Simulation summary

| compound | case | method | remark | result |
|---|---|---|---|---|
| 2H-MoSe2 (space group P63/mmc) with F replacing 1% of the Se atoms (3.2×10²⁰ cm⁻³) | 3D bulk layered phase, charge-neutral ordered dopants, undoped r2SCAN+rVV10 cell, dopant site with only a mirror plane (m), no spin-orbit | r2SCAN on r2SCAN+rVV10 geometries | not checked against measurements; another form is close in energy, and other methods may prefer it | M_rms·V_cell for dopant scattering of electrons (q = 0.76 Å⁻¹, states 0.00 eV from Ec) 24 eV Å³ |
| F-43m ZnSe with [Br_Se] = 1.4×10²¹ cm⁻³ (6.25% of Se sites) | non-SOC calculation, ordered array of neutral impurities, host at its undoped r2SCAN lattice constants | LAK on r2SCAN geometries | not checked against measurements | M_rms·V_cell for dopant scattering of electrons (q = 1.11 Å⁻¹, states 1.25 eV from Ec) 28 eV Å³ |
| ZnTe (F-43m) with I on 1.56% of the Te sites (2.8×10²⁰ cm⁻³) | periodic array of neutral dopants, at the undoped r2SCAN+rVV10 lattice, no spin-orbit coupling | r²SCAN | not checked against measurements | M_rms·V_cell for dopant scattering of electrons (q = 0.90 Å⁻¹, states 0.42 eV from Ec) 100 eV Å³ |
| AlSb:Te (F-43m, N_Te = 2.7×10²⁰ cm⁻³, 1.56% of Sb sites) | neutral dopants in a periodic supercell, lattice constants fixed at the undoped r2SCAN+rVV10 values, without SOC | TASK on r2SCAN geometries | not checked against measurements | M_rms·V_cell for dopant scattering of electrons (q = 1.02 Å⁻¹, states 0.02 eV from Ec) 110 eV Å³ |
| HfS2, P-3m1 phase, with 5.56% of S replaced by Br (1.7 × 10^21 cm^-3) | layered bulk crystal, periodic neutral dopants, pristine r2SCAN+rVV10 cell, no SOC | r2SCAN on r2SCAN+rVV10 geometries | not checked against measurements | M_rms·V_cell for dopant scattering of electrons (q = 0.76 Å⁻¹, states 0.17 eV from Ec) 21 eV Å³ |
| F-43m InP with [Al_In] = 1.2×10²¹ cm⁻³ (6.25% of In sites) | neutral dopants in a periodic supercell, lattice constants fixed at the undoped r2SCAN+rVV10 values, without SOC | TASK on r2SCAN geometries | not checked against measurements | M_rms·V_cell for dopant scattering of electrons (q = 1.07 Å⁻¹, states 0.81 eV from Ec) 28 eV Å³ |
| GaN (space group P63mc) doped with 2.7×10²¹ cm⁻³ Hf (6.25% of the Ga sublattice) | non-SOC calculation, ordered array of neutral impurities, host at its undoped r2SCAN lattice constants | LAK on r2SCAN geometries | not checked against measurements | M_rms·V_cell for dopant scattering of electrons (q = 0.61 Å⁻¹, states 1.21 eV from Ec) 30 eV Å³ |
| Zn2SnO4 (P4122) with In on 3.12% of the Zn sites (7.7×10²⁰ cm⁻³) | periodic array of neutral dopants, site beside 6 O, at the undoped r2SCAN lattice, site symmetry 2, no spin-orbit coupling | LAK on r2SCAN geometries | not checked against measurements; another form is close in energy, and other methods may prefer it | M_rms·V_cell for dopant scattering of electrons (q = 0.63 Å⁻¹, states 1.11 eV from Ec) 65 eV Å³ |
| Al-doped Zn2SnO4 (P4122), 6.25% Al_Zn, 1.5×10²¹ cm⁻³ | periodic supercell, dopant charge state q = 0, site next to 6 O, undoped r2SCAN cell parameters, site point group 2, SOC not included | r²SCAN | not checked against measurements | M_rms·V_cell for dopant scattering of electrons (q = 0.81 Å⁻¹, states 1.69 eV from Ec) 10 eV Å³ |
| Zn2SnO4 (P4122) containing 7.7×10²⁰ cm⁻³ substitutional Ce on Zn sites (3.12% site fraction) | neutral dopant in a periodic supercell, site coordinated by 4 O, undoped r2SCAN lattice parameters, without SOC | LAK on r2SCAN geometries | not checked against measurements; the relaxation didn't fully converge | M_rms·V_cell for dopant scattering of electrons (q = 0.63 Å⁻¹, states 1.11 eV from Ec) 44 eV Å³ |
| ZnO (P63mc) with Hf on 6.25% of the Zn sites (2.6×10²¹ cm⁻³) | periodic array of neutral dopants, at the undoped r2SCAN lattice, site symmetry 3m, no spin-orbit coupling | HSE06 on r2SCAN geometries | not checked against measurements; another form is close in energy, and other methods may prefer it | M_rms·V_cell for dopant scattering of electrons (q = 0.60 Å⁻¹, states 1.05 eV from Ec) 52 eV Å³ |
| InSb (F-43m) with Bi on 1.56% of the Sb sites (2.3×10²⁰ cm⁻³) | periodic array of neutral dopants, at the undoped r2SCAN+rVV10 lattice, no spin-orbit coupling | r²SCAN | not checked against measurements | M_rms·V_cell for dopant scattering of electrons (q = 0.83 Å⁻¹, states 0.75 eV from Ec) 18 eV Å³ |
| cubic SrTiO3 (Pm-3m) with Hf on 12.5% of the Ti sites (2.1×10²¹ cm⁻³) | periodic array of neutral dopants, at the undoped r2SCAN lattice, no spin-orbit coupling | TASK on r2SCAN geometries | not checked against measurements; forms that distort the whole host were lower | M_rms·V_cell for dopant scattering of electrons (q = 0.80 Å⁻¹, states 0.09 eV from Ec) 87 eV Å³ |
| Hf-substituted anatase TiO2 (I41/amd) ([Hf] = 1.8×10²¹ cm⁻³, 6.25% of Ti sites) | non-SOC calculation, ordered array of neutral impurities, host at its undoped r2SCAN lattice constants | r²SCAN | not checked against measurements | M_rms·V_cell for dopant scattering of electrons (q = 0.66 Å⁻¹, states 0.12 eV from Ec) 38 eV Å³ |